Calculated properties

We ran B3PW91 on Ca2SSe (P4/mmm) and found that its computed minimum direct band gap is 3.602 eV.
When AuAlSe2 (P42/m, #84) is calculated with RS-DDH, the computed minimum direct band gap is 4.396 eV.
We ran HISS on β-germanium(II) telluride and found that its computed minimum direct band gap is 0.547 eV.
We ran r2SCAN meta-GGA on K2AcSbTe4 (P2/m, #10) and found that its computed minimum direct band gap is 1.611 eV.